DFT results

[r2SCAN+U] triclinic strontium zinc vanadium oxide (SrZn15V16O48) in P1 (remark: the magnetic order is undecided): net magnetic moment = 0.20 μB per atom
[r2SCAN] Ru2Ge3 in Pbcn, interstitial Cl (remark: may include the filling of a band, for that concentration alone, with the framework broken): binding energy of one added Cl atom = -4.50 eV
[HSE06+D3] cubic ordered In0.75Ga0.25Sb in P-43m: computed band gap = 0.64 eV
[r2SCAN+U] triclinic lithium vanadium oxide (Li3V5O10) in P1: volume = 9.9 Å³ per atom
[r2SCAN+rVV10] tetragonal Cu4GeP8 in I41/a: shear modulus = 61 GPa, Young's modulus = 151 GPa
[r2SCAN] orthorhombic potassium zinc indium selenide (KZnInSe3) in Cmcm, (011) surface plane: surface energy = 0.30 J/m²
[r2SCAN+rVV10] monoclinic Zr3AsTe3 in P21/m: surface energy of the lowest termination of the easiest face = 0.40 J/m², work function of the lowest termination of the easiest face = 4.42 eV
[r2SCAN] tetragonal LiSrAgSiS4 in I-4, (100) surface plane: ionization potential = 5.87 eV
[r2SCAN] hexagonal ThCd3 intermetallic in P63/mmc, (21-30) surface plane: surface energy = 0.98 J/m²
[r2SCAN] monoclinic scandium vanadium copper germanide (Sc4V23CuGe24) in C2, (110) surface plane: surface energy = 1.76 J/m²
[r2SCAN+rVV10] tetragonal Zr2Sn intermetallic in I4/mcm, (101) surface plane: surface energy = 1.77 J/m²
[r2SCAN] triclinic bismuth indium tantalum oxide (BiInTa2O8) in P-1, (10-1) surface plane: surface energy = 0.91 J/m²